- Sr2AlTaO6 in I4/m: r2SCAN (remark: doubtful) hole conductivity effective mass (directional harmonic mean) 1.157 mₑ
- NaLaTe2 in R-3m, rhombohedral: rev-vdW-DF2 formation energy per atom -1.41 eV atom⁻¹
- SrZn2GeSi in I4mm, tetragonal: r²SCAN+D3(BJ) (remark: doubtful: it includes the strain energy of another functional's geometry) formation energy per atom -0.40 eV atom⁻¹
- barium metaniobate in C2/m, monoclinic: HSE06 ρ_calc 4.955 g/cm³, average nearest-neighbor distance 1.950 angstrom, cell length a 9.946 angstrom, b-axis length 3.896 angstrom, c 7.841 angstrom, β angle of the conventional unit cell 112.4 °; vs expt.: BaNb2O6 (orthorhombic): density = 5.44 g/cm³ (298 K)
- HfV2Rh9 in P-3m1, trigonal: PBEsol volume 13.8 Å³/atom
- AgRhSnS4 in Imma: PBE0-1/3 calculated smallest valence-to-conduction band gap at the same k-point 3.167 eV
- V2NbSi2 in P4/mbm, tetragonal: HSE06 density of electronic states g(E) within roughly 0.2 eV on either side of the Fermi level 0.505 states/eV per atom
- CuTe2S in Cm, monoclinic: PET-MAD-S 1.6 (machine-learned potential) formation energy per atom -0.01 eV atom⁻¹
- ScS2 in C2/m: optB88-vdW calculated E_gap 1.38 eV
- magnetite (Fe3O4) in Fd-3m, at 20 GPa: AM05 calculated E_gap 0.00 eV
- Rb4HICl2 in Cmmm, orthorhombic: MACE-MPA-0 (machine-learned potential) (remark: doubtful: the cell and its end members may not have kept one structure) mixing enthalpy with respect to Cmmm Rb4HCl3 and Cmmm Rb4HI3 8.165 meV per atom
- SrS3 in Aea2: HSE06 formation energy per atom -1.13 eV atom⁻¹
- Zr2TaNbGe2 in Immm, orthorhombic, +3% (001) biaxial strain, out-of-plane dimension fixed: HISS calculated E_gap 0.00 eV
- MgZrIrIn in F-43m, cubic, uniaxial strain ∥ [110]: -3%: HISS calculated E_gap 1.10 eV
- In4NP2As in Pm: GFN1-xTB (tight binding) volume 24.3 Å³/atom
- TiNb2Mn3 in P4/mmm, tetragonal, uniaxial strain ∥ [100]: -0.5%: r²SCAN+rVV10 magnetization M 0.08 Bohr magnetons per atom